Calculated properties

an uncharged 180° domain wall in an SnS-type monolayer of SiTe, started on a row with an upper metal, two walls per 10 cells
functional: r²SCAN+rVV10
remark: not checked against measurements; the wall may be at a saddle, and functionals differ widely
wall width (from the steepest gradient between rows): 8.6 Å
peak polar displacement between the walls as a share of the uniform layer's: 0.90